Simulation summary

GGA-PBEsol gives the band of the bend of SiH bonded to two Si (the higher in wavenumber of 2 such; one mode per cell) at the reacting site after the step H* + H* → H2(g) (with both atoms from the first of two neighbouring top atoms that aren't dimerised (SiH-H and SiH-H); each site atom also has an outer H) on Si(001)-(2×1):H surface (in-plane cell area of 2.4 nm²) (remark: not checked against measurements; the product may have lower forms; rough, from few k-points) an infrared intensity (per cell, summed over both in-plane directions) of 740 km/mol. r2SCAN+rVV10 gives the band of the O-H stretch of hydrogen-bonded OH bonded to Si (the higher in wavenumber of 2 such; one mode per cell) at the reacting site before the step O-H* + SiMe2(NMe2)2 → O-SiMe(NMe2)2* + CH4 on amorphous SiO2 with 4.1 OH per nm² (1.5 nm² cell) (remark: not checked against measurements; one small patch, and a learned potential made the glass) an infrared intensity (per cell, field normal to the surface) of 12 km/mol. rev-vdW-DF2 gives the band of the bend of SiH bonded to three Ge (2 modes per cell) at the reacting site before the step Si-H* + HfCl4 → Si-HfCl3* + HCl on Si0.5Ge0.5(100)-(2×1), with one H on each dimer atom (1.2 nm² cell) (remark: not checked against measurements; one random arrangement of the alloy) an infrared intensity (per cell, field normal to the surface) of 0.2 km/mol. rev-vdW-DF2 predicts that the band of the bend of NH bonded to two Si (the highest in wavenumber of 3 such; one mode per cell) at the reacting site after the step N-H* + SiMe3Cl → N-SiMe2Cl* + CH4 on β-Si₃N₄(0001) functionalized with NH₂ at 6.0/nm² and NH at 6.0/nm² (in-plane cell area of 1.5 nm²) (remark: not checked against measurements; the product may have lower forms) has an infrared intensity (per cell, field normal to the surface) of 78 km/mol.